Computed values

NaYSi₂O₈H₄ in P1 by r2SCAN+rVV10 -> average volume per atom 9.3 Å³/atom
ErBrCl2 in C2 by vdW-DF3-opt2 -> average volume per atom 29.2 Å³/atom